Simulation summary

Formula  Symmetry  Case  Functional  Remark  Result  measured
WRuO4  Cmmm  +1.2% biaxial strain in the (001) plane  DFT (PBEsol)  -  average DOS within approximately ±0.2 eV of the Fermi level 0.461 states/eV per atom  -
Mo3FeN4  P2/m  +3% uniaxial strain along [010], other dimensions held  DFT (PBE)  -  average DOS within approximately ±0.2 eV of the Fermi level 0.608 states/eV per atom; spin polarization around the Fermi energy 0.42 %; max. atomic spin moment m_s 2.663 μB; E_strain 12.80 meV per atom; uniaxial normal stress (compression negative) 13.61 GPa  -
GaInBSb3  P3m1, #156  -  SCAN  -  average DOS within approximately ±0.2 eV of the Fermi level 0.109 states/eV per atom  -
PdIrSi2  Pmn21, #31  ε_biax = -3% in the (001) plane  DFT (PBEsol)  -  average DOS within approximately ±0.2 eV of the Fermi level 0.191 states/eV per atom; E_strain 30.25 meV per atom; half-trace of the in-plane stress tensor (compression negative) -11.55 GPa  -
IrHf3  P63/mmc, #194  external pressure of 5 GPa  DFT (PBEsol)  -  average DOS within approximately ±0.2 eV of the Fermi level 1.096 states/eV per atom  -
TiNi austenite  -  -  DFT (PBEsol)  -  average DOS within approximately ±0.2 eV of the Fermi level 1.379 states/eV per atom; average band velocity magnitude at E_F 3.458 10⁵ m/s; Voigt–Reuss–Hill shear modulus 30.10 GPa; aggregate Young's modulus Y (VRH) 85.39 GPa; elastic stiffness c11 191.3 GPa; elastic stiffness c12 165.5 GPa  Young's modulus 83 GPa (austenite, approximate value), C11 180 GPa (B2), C12 150 GPa (B2); TiNi (phase not stated): shear modulus 27 GPa (parent (austenite) phase)
Ta2NbWMo2  Cmm2  +0.5% biaxial strain in the (100) plane  DFT (PBEsol)  -  average DOS within approximately ±0.2 eV of the Fermi level 0.664 states/eV per atom; E_strain 1.062 meV per atom; half-trace of the in-plane stress tensor (compression negative) 2.078 GPa  -
Ge2Ga2Te5  P-3m1  +2% biaxial strain in the (0001) plane  rev-vdW-DF2  doubtful  average DOS within approximately ±0.2 eV of the Fermi level 0.388 states/eV per atom; E_strain 4.651 meV per atom  -
Ti  Im-3m  -  DFT (PBEsol)  -  average DOS within approximately ±0.2 eV of the Fermi level 2.143 states/eV per atom; average band velocity magnitude at E_F 3.064 10⁵ m/s  -
Mn3Co3GaPb  P4mm  on the lattice of Mn3Co3GaGe  DFT (PBEsol)  -  average DOS within approximately ±0.2 eV of the Fermi level 1.047 states/eV per atom; spin polarization around the Fermi energy -8.52 %; max. atomic spin moment m_s 2.312 μB  -
CuO  -  two-dimensional crystal, uniaxial strain ε_yy = +1.2%, y in-plane and ⊥ shortest lattice vector  DFT-LDA  -  average DOS within approximately ±0.2 eV of the Fermi level 0.453 states/eV per atom; in-plane uniaxial stress (+ tensile, − compressive) 1.032 N/m  -
Co2KSbAs  I4mm, #107  uniaxial strain ∥ [001]: -2.25%  PBE+rVV10L  -  average DOS within approximately ±0.2 eV of the Fermi level 0.448 states/eV per atom  -
TaNbS4  -  sheet  BLYP  -  average DOS within approximately ±0.2 eV of the Fermi level 0.775 states/eV per atom  -
RuCoNi  P21/m  +0.5% biaxial strain in the (100) plane  vdW-DF2  -  average DOS within approximately ±0.2 eV of the Fermi level 1.439 states/eV per atom; spin polarization around the Fermi energy -16.12 %; max. atomic spin moment m_s 1.132 μB  -
Si3C2  Imm2  at 20 GPa  RPBE  -  average DOS within approximately ±0.2 eV of the Fermi level 0.160 states/eV per atom  -
NaCl-type CdSe  -  +3.6% strain along [111], no Poisson relaxation  DFT (PBE)  doubtful  average DOS within approximately ±0.2 eV of the Fermi level 0.188 states/eV per atom  -
PbSi3C  C2/m, #12  -  DFT (PBE)  doubtful  average DOS within approximately ±0.2 eV of the Fermi level 0.222 states/eV per atom  -
TiNbGe2Si2  C2  +0.8% biaxial strain in the (100) plane  revPBE  -  average DOS within approximately ±0.2 eV of the Fermi level 0.303 states/eV per atom  -
BiMn  P63/mmc, #194  external pressure of 1.5 GPa  DFT-LDA  -  average DOS within approximately ±0.2 eV of the Fermi level 1.193 states/eV per atom; average band velocity magnitude at E_F 2.717 10⁵ m/s; spin polarization around the Fermi energy -48.01 %; max. atomic spin moment m_s 2.857 μB  BiMn (P63/mmc) at ambient pressure: ordered moment 3.8 μB (powder, for Mn, 293 K, form factor extrapolated to H = 0, neutron diffraction)
MgScCH  P4/mmm, #123  -  DFT (PBE)  -  average DOS within approximately ±0.2 eV of the Fermi level 0.138 states/eV per atom  -
TiReS4  P-6m2  at 4 GPa  LDA (VWN)  -  average DOS within approximately ±0.2 eV of the Fermi level 0.752 states/eV per atom  -
PtCo  R-3m, #166  external pressure of 4 GPa  WC  -  average DOS within approximately ±0.2 eV of the Fermi level 1.000 states/eV per atom; average band velocity magnitude at E_F 4.142 10⁵ m/s; spin polarization around the Fermi energy -62.76 %; max. atomic spin moment m_s 1.865 μB  PtCo (CuAuI type, P4/mmm) at ambient pressure: ordered moment 1.6 μB (for Co, atomically ordered)
NbYSi2  Pmc21, #26  -  DFT (PBE)  -  average DOS within approximately ±0.2 eV of the Fermi level 0.287 states/eV per atom  -
MoW2Nb  Cmm2, #35  ε_biax = -3% in the (010) plane  MS2  -  average DOS within approximately ±0.2 eV of the Fermi level 0.423 states/eV per atom; average band velocity magnitude at E_F 7.697 10⁵ m/s  -
VO2  I41/amd  -  RPBE  -  average DOS within approximately ±0.2 eV of the Fermi level 0.660 states/eV per atom; spin polarization around the Fermi energy 99.91 %; max. atomic spin moment m_s 1.083 μB  -
Ge2SbGaTe5  P3m1, #156  ε_biax = -1.5% in the (0001) plane  rev-vdW-DF2  doubtful  average DOS within approximately ±0.2 eV of the Fermi level 0.333 states/eV per atom; E_strain 2.941 meV per atom  -
NiSe  Fm-3m, #225  ε_biax = +1.5% in the (001) plane  DFT (PBE)  -  average DOS within approximately ±0.2 eV of the Fermi level 0.806 states/eV per atom; average band velocity magnitude at E_F 6.522 10⁵ m/s; E_strain 5.331 meV per atom; half-trace of the in-plane stress tensor (compression negative) 3.299 GPa  -
InCo2Sb  P21, #4  +1.5% strain along [001], no Poisson relaxation  DFT (r2SCAN)  doubtful: the average over energy may be far from the value at the Fermi level itself, and can even change the other way  average DOS within approximately ±0.2 eV of the Fermi level 0.576 states/eV per atom  -
VTiO4  Cmmm, #65  fixed TiNbO4 cell  PBE+rVV10L  -  average DOS within approximately ±0.2 eV of the Fermi level 0.512 states/eV per atom; spin polarization around the Fermi energy 99.92 %; max. atomic spin moment m_s 0.982 μB  -
LiMgH2  P4/mmm  on the lattice of LiZnH2  DFT (PBEsol)  -  average DOS within approximately ±0.2 eV of the Fermi level 0.209 states/eV per atom; average band velocity magnitude at E_F 6.622 10⁵ m/s  -
CoTiLa2S6  Fm-3m, #225  -  DFT (PBE)  -  average DOS within approximately ±0.2 eV of the Fermi level 0.222 states/eV per atom; spin polarization around the Fermi energy 46.26 %; max. atomic spin moment m_s 0.584 μB  -
HfTiN  Pmn21  -1.6% uniaxial strain along [010]  DFT-LDA  -  average DOS within approximately ±0.2 eV of the Fermi level 0.482 states/eV per atom  -